Calculated properties

LDA run on W2TiVSe8 (Cmm2, no. 35) finished: D(E) averaged from about 0.4 eV below to about 0.4 eV above E_F = 0.659 states/eV per atom